First-principles data

[r2SCAN+rVV10] IrPt5Ni3 [P31m]: magnetic moment = 0.6 μB/atom
[rVV10] PSF3 [Pmn21], external pressure of 0.5 GPa: theoretical Eg = 4.0 eV
[TASK] CrPb2 [P6222] (remark: not the ground state): near-Fermi-level density of states (DOS, window half-width ≈ 0.2 eV) = 0.418 states/eV per atom, spin polarization near EF = 16.84 %, largest local magnetic moment (spin contribution) = 4.369 μB
[DFT (PBEsol)] thortveitite-type Y2Si2O7, ε_biax = -1% in the (001) plane (remark: without LO-TO splitting): highest Γ-point phonon frequency = 1072 cm^-1
[SCAN] Hf2CSb [P63/mmc] (remark: doubtful: it includes the strain energy of another functional's geometry): ΔEf = -0.8 eV/atom
[vdW-DF-cx] Cs2SrPb2Se4 [C2/m]: hole effective mass mh* harmonically averaged over directions = 1.026 m_0
[MACE-MPA-0 (machine-learned potential)] LuSi [Cmcm]: ΔEf = -0.8 eV/atom
[rVV10] Sn2WMoS8 [P3m1] (remark: without LO-TO splitting): highest Γ-point phonon frequency = 400 cm^-1
[rVV10] SnZrSe3Te [P3m1] (remark: without LO-TO splitting): highest Γ-point phonon frequency = 231 cm^-1
[PBEsol+SOC] HfFeIrIn [F-43m]: near-Fermi-level density of states (DOS, window half-width ≈ 0.2 eV) = 0.281 states/eV per atom
[r2SCAN meta-GGA] CsK2Rb2F5 [C2/m]: orientationally averaged electronic relative permittivity εr,∞ = 2.066, mean long-wavelength refractive index = 1.438
[PBE0] MgCd4TeS4 [Imm2]: theoretical Eg = 2.4 eV
[HSE06 hybrid DFT] AlB4N5 [I-4m2], ε_biax = -1.5% in the (001) plane: theoretical Eg = 4.6 eV
[DFT (PBEsol)] Na2SrPbI6 [R3]: Debye temperature (elastic) = 102.8 K
[HISS] W3Mo [Fm-3m] (remark: doubtful): near-Fermi-level density of states (DOS, window half-width ≈ 0.2 eV) = 0.303 states/eV per atom
[SevenNet-0+D3(BJ) (machine-learned potential)] Sn6SiO8 [F-43m], shear strain of +3.38% between the [110] and [001] directions: strain energy = 0.363 meV per atom, τ = 0.709 GPa
[PBEsol+DMFT] TaRuAl [I4mm]: theoretical Eg = 0.0 eV
[DFT (PBEsol)] LaSi5 [Immm]: bulk elastic modulus = 90 GPa
[MS0] Mg2Hg2Te3Se [Fmm2]: conduction-band effective mass = 0.09 m_0
[HSE06 hybrid DFT] MgTl2SiTe4 [I-42m], -3% [100] uniaxial strain: c-axis lattice parameter = 7.052 angstrom, volumetric mass density = 6.314 g/cm³, mean NN distance = 2.810 angstrom, minimum first-shell distance around Mg = 2.818 angstrom, longest Mg–neighbour distance in the first coordination sphere = 2.818 angstrom, average transverse strain = 0.866 %
[DFT (PBEsol)] Ga3AlAsP3 [Pm]: lowest zone-center optical phonon frequency (negative if imaginary) = 66.00 cm^-1
[PBE0] Li2SnGeSe3S [Cm], +1.6% biaxial strain in the (100) plane: theoretical Eg = 2.9 eV
[SevenNet-0+D3(BJ) (machine-learned potential)] Sr4SbTe2Cl [I4/mmm]: elastic stiffness c44 = 7.25 GPa, ν_VRH = 0.320, aggregate compressional wave velocity VP = 3.408 km s⁻¹, isotropic aggregate VS = 1.753 km s⁻¹, Debye temperature (elastic) = 178.0 K
[HSE06 hybrid DFT] SnHfSiGeO7 [P1]: ΔEf = -2.4 eV/atom